DFT results

crystal, symmetry, functional, remark, ΔH_f [eV atom⁻¹]
HfNb2MnP2, "Pmn21, #31", PBE, doubtful: it includes the strain energy of another functional's geometry, -0.75
NaLiTa2O6, "R3, #146", rSCAN, doubtful: it includes the strain energy of another functional's geometry, -2.90
MgZnGe2O6, "R3, #146", PBEsol, -, -1.98
LiTa2S4, "P-3m1, #164", PET-OMat-S (machine-learned potential), doubtful: it includes the strain energy of another functional's geometry, -1.19